Calculated properties

Task: estimate the RPBE//r2SCAN+rVV10 result for the ligand transfer F* + AlCl2(CH3) → Cl* + AlFCl(CH3), which hands Cl to the added Al atom (originally bonded to 5 F) on α-AlF3(01-12) decorated with a single added AlF3 unit (A = 1.92 nm² per surface cell) (remark: r2SCAN+rVV10 missed its lab check on barriers; a higher saddle may lie on the way; a lower path may exist; the barrier may be largely the molecule's release from another site).
Answer: activation barrier relative to the adsorbed state 2.36 eV, ETS relative to the separated reactants 1.34 eV, backward barrier from the adsorbed product state 1.48 eV and highest overall barrier between any state and a later state, with the desorption step counted 2.36 eV

Q: What does RPBE//r2SCAN+rVV10 give for the reaction O-Ti(NMe2)3* + H2O → O-Ti(NMe2)2(OH)* + HNMe2 (co-reactant's ligand exchange; following O-H* + Ti(NMe2)4 → O-Ti(NMe2)3* + HNMe2; the grafted Ti is bonded to two O of the surface) on a-InGaZnO4 surface, OH coverage 6.9 nm⁻² (lateral cell area of 1.16 nm²) (remark: r2SCAN+rVV10 missed its lab check on barriers; a higher saddle may lie on the way; one patch of a glass that a learned potential made)?
A: The activation barrier relative to the adsorbed state is 0.82 eV, the TS energy vs. separated reactants is 0.46 eV, the ΔE‡_rev (referenced to an intermediate) is 0.70 eV and the energetic span δE, max(Ej − Ei) with state j after state i, desorption included is 0.82 eV.

Task: estimate the r2SCAN+rVV10 result for the reaction MoO2Cl2 → MoO2Cl* + Cl* on clean NiAl(110) surface (slab cell with a surface area of 0.92 nm²) (remark: this method missed its lab check on barriers; a higher saddle may lie on the way; a structure isn't fully relaxed).
Answer: activation energy from the adsorbed state 0.15 eV

Task: estimate the rev-vdW-DF2//r2SCAN+rVV10 result for the reaction PCl3(g) → PCl2* + Cl* (dissociative adsorption) at the two atoms of one dimer (bare Si and bare Si) on Cl-terminated Si(001)-2×1 (except at the reaction site) (lateral cell size 2.36 nm²) (remark: r2SCAN+rVV10 missed its lab check on barriers).
Answer: energy barrier relative to the adsorbed reactants -0.05 eV, energy of the transition state with respect to the infinitely separated reactants -0.84 eV, reverse activation barrier Ea,r 1.76 eV and overall activation energy (maximum energy increase from any state to any later state) 0.00 eV

Task: estimate the r2SCAN+rVV10 result for the reaction O-H* + HfBr4 → O-HfBr3* + HBr (first ligand exchange) on α-cristobalite SiO2(101) with 4.9 Q3 silanols (single Si-OH) per nm² (lateral cell area of 1.63 nm²) (remark: this method missed its lab check on barriers; a lower path may exist).
Answer: activation barrier relative to the adsorbed state 0.71 eV, TS energy vs. separated reactants -0.40 eV, ΔE‡_rev (referenced to an intermediate) 0.63 eV and energetic span δE, max(Ej − Ei) with state j after state i, desorption included 0.71 eV

Task: estimate the rev-vdW-DF2//r2SCAN+rVV10 result for the reaction C6H13S* + H* → HexSH at a full inhibitor layer of hexanethiol (bound by HexSH + OH* → C6H13S* + H2O; 4.5 per nm²) on amorphous Al2O3 with 7.2×10¹⁴ OH/cm² (slab cell with a surface area of 1.11 nm²) (remark: r2SCAN+rVV10 missed its lab check on layers' densities and losses; one patch of a glass that a learned potential made; the slab has a lower form).
Answer: barrier height 1.06 eV, reaction energy to the adsorbed products 0.33 eV, reaction energy including product desorption 1.82 eV and reaction energy for desorption of the gaseous product 1.49 eV

Task: estimate the RPBE//r2SCAN+rVV10 result for the reaction Si2H6(g) + H* → SiH3* + SiH4(g) (exchange with a surface group; the molecule's Si atom gives one of its own H atoms to the leaving group, and takes the surface's) at a surface Si atom on H-covered Si(001)-2×1, with one P atom just under the site (2.36 nm² cell) (remark: not checked against measurements).
Answer: activation barrier relative to the adsorbed state 1.56 eV, TS energy vs. separated reactants 1.96 eV, backward barrier from the adsorbed products 1.85 eV and energetic span δE, max(Ej − Ei) with state j after state i, desorption included 1.96 eV

Q: What does RPBE//r2SCAN+rVV10 give for the reaction Ti(NMe2)4 → C8H23N4Ti* + H* (by C-H scission; Ti(NMe2)4 = tetrakis(dimethylamido)titanium) on clean Mo(110) (slab cell with a surface area of 1.12 nm²) (remark: r2SCAN+rVV10 missed its lab check on barriers)?
A: The activation energy from the adsorbed state is 0.45 eV and the apparent activation energy relative to the separated reactants is 0.49 eV.

Task: estimate the rev-vdW-DF2//r2SCAN+rVV10 result for the reaction PH3(g) → PH2* + H* (dissociative adsorption) at two neighbouring atoms of a step's edge (bare Si and bare Si) on bilayer-stepped 4H-SiC(000-1), otherwise H-saturated (lateral cell area of 2.62 nm²) (remark: r2SCAN+rVV10 missed its lab check on barriers; a barrierless path may exist; a spin crossing wasn't calculated).
Answer: activation barrier relative to the adsorbed state 0.22 eV and reverse activation barrier Ea(rev) 2.52 eV

Q: What does rev-vdW-DF2//r2SCAN+rVV10 give for the reaction SiMe3(NEt2) → C7H18NSi* + H* (by C-H scission, with the H going to the surface's N; SiMe3(NEt2) = (diethylamino)trimethylsilane) on clean TiN(100) surface (slab cell with a surface area of 1.16 nm²) (remark: r2SCAN+rVV10 missed its lab check on barriers)?
A: The activation energy from the adsorbed state is 1.18 eV and the apparent activation energy relative to the separated reactants is 0.39 eV.

Q: What does rev-vdW-DF2//r2SCAN+rVV10 give for the reaction O-H* + ZrCl4 → O-ZrCl3* + HCl (first ligand exchange) on amorphous HfO2 with 6.7 OH per nm² (1.19 nm² cell) (remark: r2SCAN+rVV10 missed its lab check on barriers; one patch of a glass that a learned potential made; the saddle may be that of another motion)?
A: The activation barrier relative to the adsorbed state is 1.13 eV, the TS energy vs. separated reactants is -1.16 eV, the backward barrier from the adsorbed products is 0.02 eV and the energetic span δE, max(Ej − Ei) with state j after state i, desorption included is 1.13 eV.

Q: What does rev-vdW-DF2//r2SCAN+rVV10 give for the etch step (*N)2SiF2 + Cl2(g) → (*N)SiClF2 + *NCl (Cl2 breaking the Si-N back bond; once the site has reacted with 1 HF; the site also has a dative bond to *NH2) on NH2/NH-terminated β-Si3N4(0001) (6.0 and 6.0 nm⁻², respectively) (A = 1.50 nm² per surface cell) (remark: r2SCAN+rVV10 missed its lab check on barriers; a higher saddle may lie on the way; a lower path may exist)?
A: The activation barrier relative to the adsorbed state is 1.46 eV, the ETS relative to the separated reactants is 0.87 eV, the reverse reaction barrier with an intermediate as the initial state is 0.87 eV and the overall energy barrier (largest energy rise from any state to any later state) is 1.46 eV.